First-principles data

GaAlP2 (Pmc2_1)
functional: r2SCAN
formation energy per atom: -0.62 eV/atom

KNaBiS2 (Pc)
functional: r2SCAN+rVV10
formation energy per atom: -0.94 eV/atom

RhHf7V7W5O48 (P1)
functional: r2SCAN
formation energy per atom: -2.79 eV/atom

Zr2Ti19Al39 (Pmmm)
functional: r2SCAN
formation energy per atom: -0.46 eV/atom

Y4Zr3Ta4C8 (C2/m)
functional: r2SCAN
formation energy per atom: -0.66 eV/atom

KGa11O17 (P6_3/mmc)
functional: r2SCAN
formation energy per atom: -2.09 eV/atom

Zr4C2SCl3 (P-3m1)
functional: r2SCAN
formation energy per atom: -1.68 eV/atom

Mg5BeAl8Si6C15 (Cmcm)
functional: LDA
formation energy per atom: -0.11 eV/atom

Y2GeWO8 (I-4m2)
functional: r2SCAN
formation energy per atom: -2.89 eV/atom

RaSiO3 (C2/c)
functional: r2SCAN
formation energy per atom: -3.17 eV/atom

normal spinel magnesium orthostannate
functional: r2SCAN
formation energy per atom: -2.47 eV/atom

LiZr2Zn3 (P4332)
functional: r2SCAN
formation energy per atom: -0.25 eV/atom